Calculated properties

formula & space group & case & functional & result & experiment \\
\hline
SnC$_{2}$N$_{2}$Se$_{2}$ & P-1 & - & r²SCAN+rVV10 & lattice parameter a 5.014 Å; length of lattice vector b 5.812 Å; lattice constant c 10.37 Å; theoretical density 3.711 g/cc; mean nearest-neighbour distance 1.494 Å & - \\
BiSnIn & I4mm & - & DFT-PBEsol & lattice parameter a 3.582 Å; lattice constant c 12.90 Å; theoretical density 8.877 g/cc; mean nearest-neighbour distance 3.285 Å & - \\
ordered Sn$_{0.125}$Ge$_{0.25}$Si$_{0.625}$ & Pmm2 & - & DFT-r2SCAN & lattice parameter a 3.976 Å; length of lattice vector b 3.980 Å; lattice constant c 11.30 Å; theoretical density 3.755 g/cc; mean nearest-neighbour distance 2.418 Å & - \\
Ba2UMnS6 & Fm-3m & - & DFT-PBEsol & lattice parameter a 9.832 Å; theoretical density 5.311 g/cc; mean nearest-neighbour distance 2.626 Å; minimum distance from U to its nearest neighbors 2.517 Å; longest U bond length in the first coordination shell 2.517 Å & - \\
In$_{2}$Sr$_{2}$Se$_{5}$ & Ima2 & - & DFT-r2SCAN & lattice parameter a 18.76 Å; length of lattice vector b 7.784 Å; lattice constant c 7.357 Å; theoretical density 4.944 g/cc; mean nearest-neighbour distance 2.724 Å & - \\
In$_{4}$Au$_{5}$AgSb$_{4}$ & P-1 & (100) in-plane biaxial strain of +1% & DFT-r2SCAN & lattice parameter a 6.823 Å; length of lattice vector b 6.939 Å; lattice constant c 8.318 Å; theoretical density 9.928 g/cc; mean nearest-neighbour distance 2.757 Å; minimum distance from In to its nearest neighbors 2.782 Å & - \\
V5Cr3 & P4/mmm & - & DFT-r2SCAN & lattice parameter a 2.911 Å; lattice constant c 11.73 Å; theoretical density 6.860 g/cc; mean nearest-neighbour distance 2.492 Å & - \\
W$_{3}$NbS$_{3}$Se$_{5}$ & P3m1 & - & r²SCAN+D3(BJ) & lattice parameter a 3.292 Å; lattice constant c 25.37 Å; theoretical density 7.920 g/cc; mean nearest-neighbour distance 2.494 Å & - \\
Pt$_{3}$S$_{3}$TeSe$_{2}$ & Cm & (001) in-plane biaxial strain of -0.8% & DFT-PBEsol & lattice parameter a 11.79 Å; length of lattice vector b 3.673 Å; lattice constant c 8.334 Å; theoretical density 8.971 g/cc; mean nearest-neighbour distance 2.436 Å; minimum distance from S to its nearest neighbors 2.355 Å & - \\
Ta3Ge & I-4 & +1.5% biaxial strain in the (001) plane & DFT-r2SCAN & lattice parameter a 10.52 Å; lattice constant c 5.109 Å; theoretical density 14.47 g/cc; mean nearest-neighbour distance 2.636 Å; minimum distance from Ge to its nearest neighbors 2.631 Å; longest Ge bond length in the first coordination shell 2.948 Å & unstrained Ta3Ge (Fe3P type, I-4): density 14.83 g/cm³ (X-ray density, X-ray powder diffraction); unstrained Ta3Ge (high-temperature, Fe3P type, I-4): a = 10.36, c = 5.16 Å \\
Pb$_{2}$SnCd$_{3}$As$_{3}$Sb$_{3}$ & Cm & - & DFT-r2SCAN & lattice parameter a 7.811 Å; length of lattice vector b 13.55 Å; lattice constant c 7.828 Å; theoretical density 6.210 g/cc; mean nearest-neighbour distance 2.692 Å; angle β between the conventional lattice vectors a and c 109.6 ° & - \\
ordered Cd$_{0.2}$Zn$_{0.8}$S$_{0.4}$Se$_{0.6}$ & R3m & (0001) in-plane biaxial strain of +1.2% & DFT-HSE06 & lattice parameter a 4.061 Å; lattice constant c 48.91 Å; theoretical density 4.813 g/cc; mean nearest-neighbour distance 2.422 Å; minimum distance from Zn to its nearest neighbors 2.342 Å; longest Zn bond length in the first coordination shell 2.481 Å & - \\
Al$_{4}$MgY & F-43m & - & DFT-r2SCAN & lattice parameter a 7.750 Å; theoretical density 3.155 g/cc; mean nearest-neighbour distance 2.897 Å & Al4MgY (MgZn2 type, P63/mmc): density 3.48 g/cm³ (X-ray density, X-ray diffraction) \\
V2OH2F2 & C2/c & - & DFT-HSE06 & lattice parameter a 12.62 Å; length of lattice vector b 4.765 Å; lattice constant c 5.250 Å; theoretical density 3.397 g/cc; mean nearest-neighbour distance 1.846 Å; angle β between the conventional lattice vectors a and c 102.1 ° & - \\
Pt$_{6}$Co$_{5}$Mo & Immm & P = 2 GPa & DFT-PBEsol & lattice parameter a 3.755 Å; length of lattice vector b 7.418 Å; lattice constant c 11.29 Å; theoretical density 16.48 g/cc; mean nearest-neighbour distance 2.621 Å; minimum distance from Mo to its nearest neighbors 2.625 Å & - \\
Rb3MnO4 & I-42m & at 2 GPa & DFT-HSE06 & lattice parameter a 6.693 Å; lattice constant c 7.142 Å; theoretical density 3.897 g/cc; mean nearest-neighbour distance 2.096 Å; minimum distance from Rb to its nearest neighbors 2.691 Å; longest Rb bond length in the first coordination shell 2.956 Å & - \\